Calculated properties

* Ba2TiVS6 (P-3m1, no. 164), uniaxially strained by +1.5% along [11-20]: SCAN (remark: doubtful) D(E) averaged from about 0.2 eV below to about 0.2 eV above EF 0.205 states/eV per atom